First-principles data

1. zinc blende GaAs in F-43m, cubic, As vacancy neighboring interstitial H (V(As)–H(i)), +2 charge state, C_3v configuration: PBEsol at r2SCAN's lattice bond length r(H–Ga) at the defect centre (64-site cell, one-point Brillouin-zone sampling) 1.621 Å